Calculated properties

Calculations on the aqueous conversion of [Fe(C10H12N2O8)]²⁻ (octahedral, quintet, ligand bound by 2 amine N and 4 carboxyl O) to [Fe(C10H12N2O8)(H2O)]²⁻ (pentagonal bipyramidal, quintet, ligand bound by 2 amine N and 4 carboxyl O) (balanced by liquid water; ligand, in any protonation state: ethylenediaminetetraacetate) with ωB97M-V/SMD//B3LYP-D4 with 12 explicit outer waters and a learned potential's vibrations (remark: not checked against measurements; unsure by about 10 kJ/mol) yield a standard ΔG at 25 °C of 5.0 kJ mol⁻¹.
With PBE0-D3(BJ)/SMD//B3LYP-D4 with no outer waters, we obtain for the aqueous conversion of [Ba(H2O)9]²⁺ (tricapped trigonal prismatic, singlet) to [Ba(H2O)8]²⁺ (square antiprismatic, singlet) (balanced by liquid water) (remark: not checked against measurements) a standard ΔG at 25 °C of -3.5 kJ mol⁻¹.
Calculations on the aqueous conversion of [Ge(C6H5O3)(OH)4]⁻ (octahedral, singlet, ligand bound by 1 carbonyl O and 1 phenolic O) to [Ge(C6H5O3)(OH)4]⁻ (trigonal bipyramidal, singlet, ligand bound by 1 phenolic O) (ligand, in any protonation state: maltolate) with ωB97M-V/SMD//B3LYP-D4 with no outer waters (remark: not checked against measurements) yield a standard ΔG at 25 °C of 8.0 kJ mol⁻¹.
With LC-ωPBE-D3(BJ)/SMD//B3LYP-D4 with no outer waters, we obtain for the aqueous conversion of [AsO(C6H4O2)]⁻ (trigonal pyramidal, singlet, ligand bound by 2 phenolic O) to [AsO(C6H5O2)(OH)]⁻ (trigonal pyramidal, singlet, ligand bound by 1 phenolic O, protonated at phenolic O) (balanced by liquid water; ligand, in any protonation state: catecholate) (remark: not checked against measurements) a standard ΔG at 25 °C of 14.2 kJ mol⁻¹.
With ωB97M-V/SMD//B3LYP-D4 with no outer waters, we obtain for the aqueous conversion of [Ni(C5H7O2)2(H2O)2] (octahedral, triplet, ligand bound by 4 carbonyl O) to [Ni(C5H7O2)2(H2O)] (square pyramidal, triplet, ligand bound by 4 carbonyl O) (balanced by liquid water; ligand, in any protonation state: acetylacetonate) (remark: not checked against measurements) a standard ΔG at 25 °C of 17.8 kJ mol⁻¹.
Calculations on the aqueous conversion of [Zr(C2H3O2)2(OH)3]⁻ (pentagonal bipyramidal, singlet, ligand bound by 4 carboxyl O) to [Zr(C2H3O2)2(OH)3(H2O)]⁻ (octahedral, singlet, ligand bound by 2 carboxyl O) (balanced by liquid water; ligand, in any protonation state: acetate) with ωB97M-V/SMD//B3LYP-D4 with 12 explicit outer waters and a learned potential's vibrations (remark: not checked against measurements; unsure by about 10 kJ/mol) yield a standard ΔG at 25 °C of 1.0 kJ mol⁻¹.
With ωB97M-V/SMD//B3LYP-D4 with no outer waters, we obtain for the aqueous conversion of [Sn(C2H6O7P2)(OH)(H2O)]⁻ (distorted seesaw, singlet, ligand bound by 2 phosphoryl O, protonated at alcohol O and phosphoryl O ×2) to [Sn(C2H6O7P2)(OH)]⁻ (trigonal pyramidal, singlet, ligand bound by 2 phosphoryl O, protonated at alcohol O and phosphoryl O ×2) (balanced by liquid water; ligand, in any protonation state: 1-hydroxyethane-1,1-diphosphonate) (remark: not checked against measurements) a standard ΔG at 25 °C of -5.5 kJ mol⁻¹.
With LC-ωPBE-D3(BJ)/SMD//B3LYP-D4 with no outer waters, we obtain for the aqueous conversion of [Ba(C4H4O6)(H2O)6] (distorted tricapped trigonal prismatic, singlet, ligand bound by 2 alcohol OH and 1 carboxyl O, protonated at coordinated alcohol O ×2) to [Ba(C4H4O6)(H2O)7] (bicapped square antiprismatic, singlet, ligand bound by 2 alcohol OH and 1 carboxyl O, protonated at coordinated alcohol O ×2) (balanced by liquid water; ligand, in any protonation state: L-tartrate) (remark: not checked against measurements) a standard ΔG at 25 °C of 24.8 kJ mol⁻¹.
With r2SCAN-D4/SMD//B3LYP-D4 with no outer waters, we obtain for the aqueous conversion of [Fe(CH2N5)(OH)(H2O)4] (octahedral, quintet, ligand bound by 1 ring N) to [Fe(CH2N5)(OH)(H2O)2] (tetrahedral, quintet, ligand bound by 1 ring N) (balanced by liquid water; ligand, in any protonation state: 5-aminotetrazolate) (remark: not checked against measurements) a standard ΔG at 25 °C of 1.4 kJ mol⁻¹.
With PBE0-D3(BJ)/SMD//B3LYP-D4 with no outer waters, we obtain for the aqueous conversion of [Sn(SO4)2]²⁻ (distorted pyramidal, with the ion at the apex, singlet, ligand bound by 4 sulfuryl O) to [Sn(SO4)2(H2O)2]²⁻ (seesaw, singlet, ligand bound by 2 sulfuryl O) (balanced by liquid water; ligand, in any protonation state: sulfate) (remark: not checked against measurements) a standard ΔG at 25 °C of -7.6 kJ mol⁻¹.
With PBE0-D3(BJ)/SMD//B3LYP-D4 with no outer waters, we obtain for the aqueous conversion of [WO2(C2H2O3)(OH)2]²⁻ (distorted octahedral, singlet, ligand bound by 1 alcohol O and 1 carboxyl O) to [WO3(C2H2O3)(H2O)]²⁻ (octahedral, singlet, ligand bound by 1 alcohol O and 1 carboxyl O) (balanced by liquid water; ligand, in any protonation state: glycolate) (remark: not checked against measurements) a standard ΔG at 25 °C of 5.2 kJ mol⁻¹.
Calculations on the aqueous conversion of [La(H2PO4)2(H2O)7]⁺ (tricapped trigonal prismatic, singlet, ligand bound by 2 phosphoryl O, protonated at phosphoryl O ×4) to [La(H2PO4)2(H2O)6]⁺ (square antiprismatic, singlet, ligand bound by 2 phosphoryl O, protonated at phosphoryl O ×4) (balanced by liquid water; ligand, in any protonation state: phosphate) with ωB97M-V/SMD//B3LYP-D4 with no outer waters (remark: not checked against measurements) yield a standard ΔG at 25 °C of -6.3 kJ mol⁻¹.
With PBE0-D3(BJ)/SMD//B3LYP-D4 with no outer waters, we obtain for the aqueous conversion of [Cu(C5H7O2)2]⁻ (distorted trigonal planar, singlet, ligand bound by 1 C and 2 carbonyl O) to [Cu(C5H7O2)2(H2O)]⁻ (seesaw, singlet, ligand bound by 3 carbonyl O) (balanced by liquid water; ligand, in any protonation state: acetylacetonate) (remark: not checked against measurements) a standard ΔG at 25 °C of 34.1 kJ mol⁻¹.
Calculations on the aqueous conversion of [Mg(SO4)(OH)(H2O)4]⁻ (octahedral, singlet, ligand bound by 1 sulfuryl O) to [Mg(SO4)(OH)(H2O)3]⁻ (trigonal bipyramidal, singlet, ligand bound by 1 sulfuryl O) (balanced by liquid water; ligand, in any protonation state: sulfate) with r2SCAN-D4/SMD//B3LYP-D4 with no outer waters (remark: not checked against measurements) yield a standard ΔG at 25 °C of 0.1 kJ mol⁻¹.
Calculations on the aqueous conversion of [Zr(C9H6NO)(OH)(H2O)4]²⁺ (distorted pentagonal bipyramidal, singlet, ligand bound by 1 phenolic O and 1 ring N) to [Zr(C9H7NO)(OH)2(H2O)4]²⁺ (pentagonal bipyramidal, singlet, ligand bound by 1 phenolic O, protonated at ring N) (balanced by liquid water; ligand, in any protonation state: 8-hydroxyquinolinate) with ωB97M-V/SMD//B3LYP-D4 with no outer waters (remark: not checked against measurements) yield a standard ΔG at 25 °C of 12.7 kJ mol⁻¹.
With r2SCAN-D4/SMD//B3LYP-D4 with no outer waters, we obtain for the aqueous conversion of [Bi(C6H4O2)(OH)(H2O)2] (roughly square pyramidal, singlet, ligand bound by 2 phenolic O) to [Bi(C6H4O2)(OH)(H2O)] (seesaw, singlet, ligand bound by 2 phenolic O) (balanced by liquid water; ligand, in any protonation state: catecholate) (remark: not checked against measurements) a standard ΔG at 25 °C of -4.2 kJ mol⁻¹.